formula & space group & method & density of states within about 0.4 eV of the Fermi level [states/eV per atom] \\
\hline
Sr$_{2}$Al$_{3}$ & #63 & SG4 & 0.593 \\